We ran r2SCAN+D4 on Al4HfS8 (P2/m) and found that its volume is 21.7 Å³/atom. We ran G0W0 from r2SCAN on B25C6N25 (Cm) (start: r²SCAN) and found that its least direct gap by G0W0 from r2SCAN is 3.42 eV and its excess of the least direct gap over the band gap by G0W0 from r2SCAN is 0.00 eV. When NbSb3O8 (P-1) is calculated with DFT (PBEsol), the binding energy of a hydrogen-like donor is 3.0 meV, the orbital radius of a hydrogen-like donor is 48.0 Å, the binding energy of a hydrogen-like acceptor is 8.2 meV, the orbital radius of a hydrogen-like acceptor is 17.8 Å and the static permittivity that screens a point charge is 52.3. We ran r2SCAN+rVV10 on AcCuAs2 (Imm2) and found that its calculated band gap is 0.00 eV. We ran r2SCAN+rVV10 on Cs4Te3Se (Pbam) and found that its density is 4.91 g/cm³, its energy above competing phases is 3 meV/atom and its cohesive energy is 2.79 eV/atom. We ran DFT (r2SCAN) on La2Nb3C5 (Pmmn) and found that its formation energy is -0.46 eV/atom. We ran HSE06+D3 on Cs2MgGeTe2Se2 (Cc) and found that its magnetic moment is 0.00 μB/atom. When Ru2GaAl (Fm-3m) is calculated with DFT (r2SCAN), the mean energy of a set of vacancies is 1.49 eV. When CsRh4Pd6Zn4As4 (P4/mmm) is calculated with r2SCAN+rVV10, the calculated band gap is 0.00 eV. We ran vdW-DF-cx on Sb(SeO3)F3 (R-3m) and found that its density is 3.87 g/cm³ and its energy above competing phases is -4 meV/atom. When the NiCu8Ge3(0001) surface (P63) (spin polarisation off) is calculated with DFT (r2SCAN) (remark: perhaps lowered by a distortion), the surface energy is 1.14 J/m2. When ZrAsP (P4/nmm) is calculated with r2SCAN, with faces that a learned potential relaxed and DFT didn't, the formation energy of a 5 nm particle, from slabs that a learned potential relaxed and DFT didn't is -0.805 eV per atom. When the (41-1) surface of SrLaCuTiO6 (P2/c) is calculated with DFT (r2SCAN), the surface energy is 1.27 J/m2. We ran HSE06+D3 on BaTiSb2 (I-42d) and found that its calculated band gap is 0.20 eV. We ran r2SCAN+rVV10 on KYTe2 (R-3m) and found that its density is 4.54 g/cm³, its energy above competing phases is -161 meV/atom and its cohesive energy is 4.22 eV/atom. When ScSiTe (P4/nmm) is calculated with r2SCAN+rVV10, the density is 5.25 g/cm³, the cohesive energy is 4.66 eV/atom and the states at Fermi level is 0.45 per eV per atom. We ran DFT (r2SCAN) on the Tm3Rh2Ge2(111) surface (Pbcm) and found that its work function is 3.22 eV. When Hf3Zr6N (Cmc21) is calculated with DFT (r2SCAN), the formation energy is -0.41 eV/atom. When MgGeO3 (Pnma) is calculated with r2SCAN+rVV10, the shear modulus is 79 GPa and the Young's modulus is 199 GPa. We ran DFT (r2SCAN) on Lu12Zr10GeSiO42 (Cm) and found that its calculated band gap is 4.66 eV. We ran DFT (r2SCAN) on Hf2FeIr5B2 (P4/mbm) and found that its bulk modulus is 277 GPa. When Ca5As3 (P63/mcm) is calculated with r2SCAN+rVV10 (remark: the magnetic order is undecided), the largest atomic moment is 0.06 μB, the magnetisation is 0.05 T and the size of the spin polarisation at Fermi level is 3 %. When RbAgZrSeS2 (Cmcm) is calculated with G0W0 with spin-orbit coupling, the calculated band gap is 1.51 eV. When Ba2Ge (Pnma) is calculated with DFT (r2SCAN), the bulk modulus is 24 GPa.